DFT results

Compound, Symmetry, System, Theory, Remark, Result
orthorhombic Pca2_1 HfO2 with Y and Si on 6.25% and 3.12% of the cation sites and compensating V_O on 1.56% of the O sites, -, "no applied stress, random alloy modelled by one Hf29Y2SiO63 SQS, single-domain, axis convention: 1 the longest axis, 3 parallel to P on the fluorite-referenced branch", DFT (PBEsol), not checked against measurements, elastic constant C11 341 GPa; elastic constant C22 364 GPa; elastic constant C33 373 GPa; elastic constant C23 124 GPa; elastic constant C13 114 GPa; elastic constant C12 133 GPa
Al6 cluster adsorbed on monolayer MoS2, -, "lowest-energy isomer identified, without surface reaction", rev-vdW-DF2, "the same calculation in r2SCAN+rVV10 missed its lab check; a larger cell may hold a lower, longer shape", "binding energy per atom relative to isolated adatoms (positive = bound) 0.71 eV; reaction energy for cluster(N) → cluster(N−1) + isolated adatom, all adsorbed 1.35 eV; formation energy per atom relative to the bulk metal 1.12 eV; per-atom atomization energy of the supported cluster, to free atoms and the bare surface 2.23 eV; fragmentation energy, N → 4 + 2 atoms, both fragments adsorbed 1.65 eV; fragmentation energy, N → 3 + 3 atoms, both fragments adsorbed 2.39 eV"
F dopant at the O site of amorphous Ga-Zn-O with cation ratio Ga:Zn = 5:1, -, "at an O site with original bond lengths of 1.81 and 1.84 Å (Ga–O) and 2.08 Å (Zn–O), EF at the CBM, relative to ½F2 and ½O2", HSE06 (relaxed in HSE06), a learned potential made the glass; not checked against measurements; one site in one model, energy of formation for charge state +1 0.36 eV; energy of formation for charge state -1 0.48 eV
(101)-oriented α-cristobalite SiO2 with a single-silanol surface concentration of 4.9 × 10¹⁴ cm⁻², -, "O atom (in Cl3H2HfO3Zr; bonded to H and Hf; accepting an H bond from O) of the adsorbed product of the step Hf-O-H* + ZrCl4 → Hf-O-ZrCl3* + HCl (earlier: HfCl4 binds at O-H and loses Cl as HCl, then H2O replaces the grafted group's Cl with OH, releasing HCl (three times)), surface concentration Γ = 0.61 nm⁻²", HSE06 ΔSCF on r²SCAN+rVV10 geometries, not checked against measurements; the product may have lower forms, O 1s chemical shift referenced to the oxygen atom bonded to 2 H in the free H2O molecule -1.72 eV
dissociation of an isolated C2F3I molecule into C2F3 and I⁻ upon capture of a free electron, -, parent molecule: trifluoroiodoethylene, ωB97M-V//ωB97X-D3(BJ), not checked against measurements, "Eth (thermochemical, 0 K) -0.05 eV"
a-InGaZnO (In:Ga:Zn = 1:1:4), -, "O atom (bonded to 4 Zn; 3.50 Å from the defect) at interstitial H (charge -1; as H on metal; nearest metals In at 1.8 Å, In at 2.0 Å, Zn at 3.0 Å, Zn at 3.0 Å and Zn at 3.2 Å)", r2SCAN meta-GGA, such values missed their lab check; a learned potential made the glass; usually not the lowest form at this charge; includes a lasting rearrangement of the glass, nuclear quadrupole coupling constant C_Q of ¹⁷O 0.89 MHz; EFG asymmetry parameter η 0.24
isolated slab with 5 metal-atom layers built from bulk P42/nmc HfO2 in the (101) orientation, -, "1 oxygen per 45 Å² of each face exchanged for 2 chlorine apiece, indices for lattice parameters 3.6, 3.6 and 5.2 Å", r²SCAN+rVV10, the same calculation in HSE06 missed its lab check; the k-mesh can miss a band edge, depth of the bulk valence band maximum below the average of the two surface vacuum levels 8.69 eV
an As dangling bond (backed by two Ga) near the interface of Al2O3 on As-terminated GaAs(001), -, "0.7 Å into the GaAs from interface 1, the upper As-terminated (001) face of GaAs against Al2O3, total charge 0, reaction: among the atoms of As• + HF, a step that breaks As-As, O-Al and F-H and forms As-H, As-As and Al-F", RPBE, "one path at one site in one model; a more direct path may be much lower; may include a change elsewhere in the stack; the start was held apart, and is no minimum; not checked against measurements", forward activation energy 0.24 eV
gaseous Rh(iPr-amd)(chd), -, "chd: 1,3-cyclohexadiene, iPr-amd: N,N'-diisopropylacetamidinato", ωB97M-V//PBE0-D3(BJ), -, ground-state multiplicity 1
the gas-phase dissociative electron attachment e⁻ + AuCl(C2H4) → Au(C2H4) + Cl⁻, -, -, ωB97M-V//ωB97X-D3(BJ), not checked against measurements, "Eth (thermochemical, 0 K) 0.93 eV"
Cu segregated at the Σ7 (321)[-111] symmetric tilt grain boundary in fcc Ir, -, A = 0.83 nm² per solute, r2SCAN meta-GGA, not checked against measurements, "solute energy at the most stable free-surface site on either side of the fracture, relative to substitutional solution in bulk Ir (negative = segregates) -1.21 eV"
amorphous Ga2O3, -, "Ga atom (neighbours O at 1.80, 1.82, 1.85 and 1.92 Å; nearest metal Ga at 2.93 Å; 2.25 Å from the defect) at an O vacancy holding one H (charge 0; as H on metal; the missing O was bonded to 3 Ga; nearest metals Ga at 1.1 Å, Ga at 1.8 Å, Ga at 3.0 Å, Ga at 3.5 Å and Ga at 3.7 Å)", HSE06 on r²SCAN geometries, not checked against measurements; a learned potential made the glass; this method's Ga and In couplings were 30 to 70% too small in two measured radicals; the isotropic part lacks core polarization; this form is never the stable one in HSE06, ⁶⁹Ga isotropic hyperfine coupling constant -24.1 MHz; ⁶⁹Ga hyperfine tensor principal component with the smallest absolute value -21.0 MHz; principal ⁶⁹Ga HFCC (middle in magnitude) -25.5 MHz; ⁶⁹Ga hyperfine principal value (largest in magnitude) -25.9 MHz
diamond cubic Si, Fd-3m, "Zn on Si's site next to interstitial Li, in its lowest form at each charge", r2SCAN meta-GGA, -, "relaxation volume ΔV_rel of the 0 charge state 7.2 Å^3; lowest (most negative or least positive) strain derivative of the formation energy among defect orientations, (001) biaxial tension, q = 0 -66 meV/%; largest (most positive or least negative) strain derivative of the formation energy among defect orientations, (001) biaxial tension, q = 0 -50 meV/%; rate of change of the formation energy with uniaxial-stress tensile strain along [110], q = 0, lowest value over orientations -54 meV/%; dE_f/dε for uniaxial stress ∥ [110] (ε > 0 in tension, q = 0, max. over orientations) 8 meV/%"
SiCl3CH3 on tetragonal MoSi2(112) with Si termination, -, -, rev-vdW-DF2, this method missed its lab check, "adsorption energy E_ads (negative = bound) -0.44 eV; formation energy referenced to gas-phase CH4, SiH4, HCl and H2 -2.82 eV"
"m-ZrO2 (100) slab in vacuum (P21/c, 5 cation layers)", -, before adsorption, r²SCAN+rVV10, not checked against measurements, "effective co-ordination number of cation layer 1, counting inwards from the face whose vacuum level is higher 5.2; effective co-ordination number of cation layer 2, counting inwards from the face whose vacuum level is higher 6.7; effective co-ordination number of cation layer 3, counting inwards from the face whose vacuum level is higher 6.8; effective co-ordination number of cation layer 4, counting inwards from the face whose vacuum level is higher 6.8; effective co-ordination number of cation layer 5, counting inwards from the face whose vacuum level is higher 4.7"
a-InGaZnO4 at a low density of 5.24 g/cm³, -, "Ga atom (neighbours O at 1.84, 1.87 and 1.96 Å; nearest metal Ga at 3.03 Å; 1.75 Å from the defect) with the most spin in its sphere at an O vacancy (charge +1; the missing O was bonded to 2 Ga and 1 Zn; nearest metals Ga at 1.8 Å, Zn at 2.1 Å, Ga at 2.7 Å, Zn at 3.1 Å and Zn at 3.6 Å)", r2SCAN meta-GGA, not checked against measurements; a learned potential made the glass; this method's Ga and In couplings were 30 to 70% too small in two measured radicals; the isotropic part lacks core polarization; this form is never the stable one in HSE06, ⁶⁹Ga isotropic hyperfine coupling constant 2705 MHz; ⁶⁹Ga hyperfine tensor principal component with the smallest absolute value 2629 MHz; principal ⁶⁹Ga HFCC (middle in magnitude) 2630 MHz; ⁶⁹Ga hyperfine principal value (largest in magnitude) 2856 MHz
"monoclinic ZrO2, space group P21/c, with Ti substituted on 6.25% of the cation sublattice", -, "-3% biaxial strain relative to the polar phase's (001) plane, lowest-energy orientation for this phase, one Zr30Ti2O64 SQS cell", r²SCAN+rVV10, not checked against measurements, "pseudocubic lattice parameter, shortest axis 4.889 Å; intermediate pseudocubic lattice parameter 5.106 Å; largest of the three pseudocubic cell lengths 5.387 Å"
a shorted capacitor of polar (Pca21) Hf0.5Zr0.5O2 (001) between W(110) electrodes, -, "8 cation planes thick, ordered alloy, bcc W strained to fit the film, abrupt single-domain model, polarization counted from cubic fluorite, with 1/2 N added for each outermost cation at its top interface", r²SCAN+rVV10, not checked against measurements, shift in the average of the top and bottom electron barriers on switching the polarization from down to up -0.13 eV; Eup − E_down per unit area -0.01 J/m2; top-electrode voltage at which both polarization states are equally stable (to first order) 0.01 V
gas-phase dissociative electron attachment e⁻ + Ge(CH2SiMe3)Cl3 → GeCl3⁻ + CH2SiMe3, -, -, ωB97M-V//ωB97X-D3(BJ), not checked against measurements, "Eth (thermochemical, 0 K) -0.45 eV"
a-InGaZnO (In:Ga:Zn = 2:1:1), -, "O atom (bonded to 3 In and 1 Zn; to 2 In and 1 Zn without the defect; 3.75 Å from the defect) at an O vacancy holding one H (charge -1; as H on metal; the missing O was bonded to 1 Ga and 2 Zn; nearest metals Zn at 1.6 Å, Ga at 1.6 Å, Zn at 2.2 Å, Zn at 2.6 Å and In at 3.3 Å)", r2SCAN meta-GGA, "such values missed their lab check; a learned potential made the glass; the structure isn't a minimum in HSE06; it may ionize in a larger cell; metals trap two of the electrons, and in HSE06 such forms are almost never as stable as charge +1", nuclear quadrupole coupling constant C_Q of ¹⁷O -0.81 MHz; EFG asymmetry parameter η 0.29
reaction Ru(chd)(CO)2* → Ru(CO)2* + chd* on Al-terminated RuAl(100), -, "chd: 1,3-cyclohexadiene", harmonic transition-state theory on rev-vdW-DF2, this method missed its lab check on barriers; no saddle was found on the path, "log10(kf/s⁻¹) at 200 °C 6.3; log10(kf/s⁻¹) at 300 °C 7.7; log10(kf/s⁻¹) at 400 °C 8.7; log10 of the reverse rate constant in s⁻¹ at 300 °C, per site at unit coverages 4.6"
pristine Ru(0001), -, "surface Ru atom (bonded to H and 9 Ru; level with the adsorbate-free surface's top heavy atom; one of 2 alike) beside reacted SiH(NMe2)3 (split into C6H18N3Si (on Ru) and H (on Ru)), surface concentration Γ = 0.99 nm⁻²", r²SCAN ΔSCF on r²SCAN+rVV10 geometries, "its lab check passed, but had no case like this; other products may be lower", "Ru 3d5/2 binding energy (referenced to the Fermi level, calibrated to one measured line) 279.60 eV; ruthenium 3d5/2 core-electron binding energy shift (ΔCEBE) from the same level in the substrate -0.39 eV; initial-state part of BE(Ru 3d5/2) − BE(substrate Ru 3d5/2) -0.31 eV; final-state term of ΔEB(Ru 3d5/2) relative to the substrate peak -0.08 eV"
"H2O over fluorinated c-Y2O3(111) (bixbyite, 3.1 F_br per nm²)", -, "undissociated, 0.52 molecules/nm²", r²SCAN+rVV10, not checked against measurements, adsorption energy (negative if bound) -1.10 eV
"N-terminated rock-salt TaN(111), 7 atomic planes thick, sandwiched between CsCl-type RhAl(110)", -, "written from the bottom layer up, lattice-matched with 8:12:8 surface cells, strains up to 2.9%, close-packed rows misoriented by 7° at the lower interface and 7° at the upper", r2SCAN meta-GGA, an idealized interface; a layer is distorted or partly rebuilt, "interfacial separation between TaN and the underlying RhAl 1.94 Å; min. Al-N interatomic distance, RhAl/TaN (bottom interface) 1.94 Å; min. Al-Ta interatomic distance, RhAl/TaN (bottom interface) 3.07 Å; min. Rh-N interatomic distance, RhAl/TaN (bottom interface) 2.17 Å; min. Rh-Ta interatomic distance, RhAl/TaN (bottom interface) 2.76 Å"